r2SCAN+rVV10 run on clean (110) surface of tungsten, surface W atom (bonded to 10 W, and to O and C of the adsorbate; level with the adsorbate-free surface's top heavy atom; one of 2 alike) beside intact adsorbed CoCp(CO)2, adsorbed at a surface density of 0.88 × 10¹⁴ per cm² (remark: at best metastable, as a reacted form is lower) finished: shortest bond length W-W = 2.70 Å, longest bond length W-W = 3.21 Å, bond length W-O (to the adsorbate) = 2.15 Å, bond length W-C (to the adsorbate) = 2.19 Å